DFT results

Li₂ZrWO₆ [P4/m] by PBE+U -> bulk modulus 134 GPa
Ba₂SrZr₃O₉ [P4/mmm] by GGA-PBE -> bulk modulus 151 GPa
tetragonal silicon(IV) sulfide by PBE+D3(BJ) -> bulk modulus 31 GPa
KAgGeF6 [F-43m] by PET-MAD-S 1.6 (machine-learned potential) -> bulk modulus 48 GPa
AlGa₂P₂As [Imm2] by GFN1-xTB (tight binding) -> bulk modulus 65 GPa
B2 nickel monoaluminide by GGA-PBEsol -> bulk modulus 173 GPa; vs measured: bulk modulus 166 GPa
Li3As [P6/mmm] by PET-OMAD-S+D3(BJ) (machine-learned potential) -> bulk modulus 28 GPa
Pt₂MgCoO₄ [P2/m] by MACE-MPA-0 (machine-learned potential) -> bulk modulus 130 GPa